{"formula": "Nb2Mo4IrPt", "sg": "Pm", "xc": "HSE06", "remark": "doubtful: it includes the strain energy of another functional's geometry", "E_form [eV/atom]": -0.23}
{"formula": "Ga2Al2PBi3", "sg": "P3m1", "xc": "HSE06", "remark": "doubtful: it includes the strain energy of another functional's geometry", "E_form [eV/atom]": -0.10}
{"formula": "CdMgAsO4F", "sg": "C2/c", "xc": "PBEsol+D3(BJ)", "remark": "doubtful: it includes the strain energy of another functional's geometry", "E_form [eV/atom]": -1.98}
{"formula": "MnFe3", "sg": "Pm-3m", "xc": "RPA@r2SCAN", "remark": "doubtful", "E_form [eV/atom]": 0.20}
{"formula": "Cs2KLa3TeSe5", "sg": "Cm", "xc": "PBEsol", "E_form [eV/atom]": -1.72}
{"formula": "Al₂Tl₂OSe₃", "sg": "#156", "xc": "PBEsol", "E_form [eV/atom]": -0.80}
{"formula": "TaNb2VC4", "sg": "P3m1", "xc": "HSE06", "E_form [eV/atom]": -0.19}
{"formula": "RbKPdCl4", "sg": "Pmmm", "xc": "MS2", "remark": "doubtful: it includes the strain energy of another functional's geometry", "E_form [eV/atom]": -1.50}
{"formula": "Al3P2As", "sg": "Pmn21", "xc": "PBEsol", "E_form [eV/atom]": -0.53}
{"formula": "Na₂AgAuTe₂", "sg": "#187", "xc": "r2SCAN", "E_form [eV/atom]": -0.62}
{"formula": "LuCuSnS₃", "sg": "#11", "xc": "PET-OMAD-S (machine-learned potential)", "E_form [eV/atom]": -1.02}
{"formula": "AlSiTe₃", "sg": "#162", "xc": "LDA", "E_form [eV/atom]": -0.25}